Calculations on the reaction [C4H9O3P]H* + Hf(NMe2)4 → [C4H9O3P]Hf(NMe2)3* + HNMe2 (Hf(NMe2)4 = tetrakis(dimethylamido)hafnium) at a full inhibitor layer of butylphosphonic acid (bound by BuPO3H2 + OH* → PC4H10O3* + H2O; 5.4 per nm²) on amorphous Al2O3 surface with an OH density of 7.2 nm⁻² (in-plane cell area 1.11 nm², pressure of the gas 10 Pa) with transition-state theory on HSE06-D3(BJ)//r2SCAN+rVV10 (remark: not checked against measurements; a chelated product may be lower; a product has no bond to the surface, and might desorb; from a constrained structure, not a true saddle; one patch of a glass that a learned potential made; other bonds change too; the reference layer relaxed to a lower form; the slab has a lower form; the top may be a constrained point on the way into the layer; with estimated vibrations) yield a log10 of the reverse rate constant in s⁻¹ at 250 °C of 0.2.

Calculations on the reaction Hf(NMe2)4 → C8H23HfN4* + H* (by C-H scission; Hf(NMe2)4 = tetrakis(dimethylamido)hafnium) at a full inhibitor layer of acetylacetone (enol) (bound by Hacac → C5H7O2* + ½ H2; 2.7 per nm²) on Co(0001) (clean surface) (in-plane cell area 1.47 nm², pressure of the gas 10 Pa) with transition-state theory on rev-vdW-DF2//r2SCAN+rVV10 (remark: not checked against measurements; a product has no bond to the surface, and might desorb; from a constrained structure, not a true saddle; the inhibitors move aside, over an unknown barrier; with estimated vibrations) yield a log10 of the reverse rate constant in s⁻¹ at 250 °C of 6.9.

Calculations on the reaction Mo(CO)6 → Mo(CO)5* + CO* at a full inhibitor layer of butyl(dimethylamino)dimethylsilane (bound by SiMe2(nBu)(NMe2) → SiC8H20N* + ½ H2; 2.0 per nm²), less one molecule per cell, on W(110) (clean surface) (in-plane cell area 1.48 nm², pressure of the gas 10 Pa) with transition-state theory on rev-vdW-DF2//r2SCAN+rVV10 (remark: not checked against measurements; from a constrained structure, not a true saddle; with estimated vibrations) yield a log10 of the reverse rate constant in s⁻¹ at 250 °C of 11.6 and a log10 of the reaction probability at 250 °C of 0.0.

Calculations on the reaction O-H* + Hf(NMe2)4 → O-Hf(NMe2)3* + HNMe2 (Hf(NMe2)4 = tetrakis(dimethylamido)hafnium) at a full inhibitor layer of butylphosphonic acid (bound by BuPO3H2 + OH* → PC4H10O3* + H2O; 3.3 per nm²), less one molecule per cell, on amorphous HfO2 with 6.7 OH per nm² (1.19 nm² cell, gas at 10 Pa) with transition-state theory on r2SCAN+rVV10 (remark: not checked against measurements; one patch of a glass that a learned potential made; other bonds change too; with estimated vibrations) yield a log10 of the reverse rate constant in s⁻¹ at 250 °C of -1.7.

Calculations on the reaction CF3COOH → C2OF3* + O* + H* (in which further bonds part too) on bare Mo(110) (1.12 nm² cell, gas at 10 Pa) with transition-state theory on r2SCAN+rVV10 (remark: this method missed its lab check on sticking probabilities; other bonds change too) yield a log10 of the reverse rate constant in s⁻¹ at 250 °C of -19.4.

Calculations on the reaction [C2H3O2]* + HfI4 → I* + [C2H3O2]HfI3* at a full inhibitor layer of acetic acid (bound by AcOH → C2H3O2* + ½ H2; 6.7 per nm²) on bare Cu(111) (1.48 nm² cell, gas at 10 Pa) with transition-state theory on optB88-vdW//r2SCAN+rVV10 (remark: not checked against measurements; a product has no bond to the surface, and might desorb; the top may be a constrained point on the way into the layer; with estimated vibrations) yield a log10 of the reverse rate constant in s⁻¹ at 250 °C of -1.2.

Calculations on the reaction RuO4 → RuO3* + O* at a full inhibitor layer of 1,3-dimethylimidazol-2-ylidene (bound by IMe → C5H7N2* + ½ H2; 3.4 per nm²) on TiN (100), bare (in-plane cell area 1.78 nm², pressure of the gas 10 Pa) with transition-state theory on rev-vdW-DF2//r2SCAN+rVV10 (remark: not checked against measurements; from a constrained structure, not a true saddle; its electronic state is in doubt; other bonds change too; with estimated vibrations) yield a log10 of the reverse rate constant in s⁻¹ at 250 °C of 6.6 and a log10 of the reaction probability at 250 °C of 0.0.

With transition-state theory on r2SCAN+rVV10, we obtain for the reaction MoCp2H2 → C10H11Mo* + H* (by C-H scission; MoCp2H2 = bis(cyclopentadienyl)dihydridomolybdenum) on Ru(0001) (clean surface) (in-plane cell area 1.01 nm², pressure of the gas 10 Pa) (remark: this method missed its lab check on sticking probabilities; crowded by its periodic images) a log10 of the reverse rate constant in s⁻¹ at 250 °C of 7.4 and a log10 of the reaction probability at 250 °C of 0.0.

Calculations on the reaction [C6H6N]* + Hf(NMe2)4 → NMe2* + [C6H6N]Hf(NMe2)3 (Hf(NMe2)4 = tetrakis(dimethylamido)hafnium) at a full inhibitor layer of aniline (bound by aniline + OH* → C6H6N* + H2O; 3.6 per nm²), less one molecule per cell, on wurtzite CoO(0001) with 5.7 bridging OH per nm² (a model of native cobalt oxide) (in-plane cell area 1.40 nm², pressure of the gas 10 Pa) with transition-state theory on HSE06-D3(BJ)//r2SCAN+rVV10 (remark: not checked against measurements; a higher saddle may lie on the way; from a constrained structure, not a true saddle; in the adsorbed product the ligand only bridges to the surface; the products lie above the transition state; the top may be a constrained point on the way into the layer; with estimated vibrations) yield a log10 of the reverse rate constant in s⁻¹ at 250 °C of 8.8.

Calculations on the reaction [C4H9O3P]H* + Hf(MeCp)2Me(OMe) → [C4H9O3P]Hf(MeCp)2(OMe)* + CH4 (Hf(MeCp)2Me(OMe) = methoxo(methyl)bis(methylcyclopentadienyl)hafnium) at a full inhibitor layer of butylphosphonic acid (bound by BuPO3H2 + OH* → PC4H10O3* + H2O; 3.4 per nm²) on amorphous SiO2 with 4.1 OH per nm² (1.45 nm² cell, gas at 10 Pa) with transition-state theory on HSE06-D3(BJ)//r2SCAN+rVV10 (remark: not checked against measurements; a spectator ligand has slipped on or left its metal; from a constrained structure, not a true saddle; one patch of a glass that a learned potential made; the slab has a lower form; the top may be a constrained point on the way into the layer; with estimated vibrations) yield a log10 of the reverse rate constant in s⁻¹ at 250 °C of -11.8.

With transition-state theory on ωB97M-V//r2SCAN+rVV10, we obtain for the reaction N-H* + HfCp2Cl2 → N-Hf(C5H5)2Cl* + HCl (HfCp2Cl2 = dichlorobis(cyclopentadienyl)hafnium) on non-crystalline Si3N4 with 4.3 surface NH2 and 4.3 surface NH per square nanometer (in-plane cell area 1.16 nm², pressure of the gas 10 Pa) (remark: r2SCAN+rVV10 missed its lab check on sticking probabilities; its edge-sharing tetrahedra may be unusually reactive; one patch of a glass that a learned potential made; the adsorbed by-product has given its proton to another atom; the slab has a lower form) a log10 of the reverse rate constant in s⁻¹ at 250 °C of 6.1.

Calculations on the reaction O-H* + MoO2Cl2 → O-MoO2Cl* + HCl at a full inhibitor layer of acetic acid (bound by AcOH + OH* → C2H3O2* + H2O; 3.9 per nm²), less one molecule per cell, on amorphous Ta2O5 with 4.7 OH per nm² (1.27 nm² cell, gas at 10 Pa) with transition-state theory on r2SCAN+rVV10 (remark: not checked against measurements; from a constrained structure, not a true saddle; one patch of a glass that a learned potential made; other bonds change too; the slab has a lower form; with estimated vibrations) yield a log10 of the reverse rate constant in s⁻¹ at 400 °C of 8.8.

With transition-state theory on r2SCAN+rVV10, we obtain for the reaction C4H7O* → C3H7* + CO* at a full inhibitor layer of butanal (bound by butanal → C4H7O* + H*; 3.8 per nm²) on clean (001) surface of C54-type TiSi2 (supercell area of 1.57 nm²) (remark: this method missed its lab check on layers' densities and losses; the products may lie far above their lowest places; the slab has a lower form) a log10 of the reverse rate constant in s⁻¹ at 250 °C of 11.8.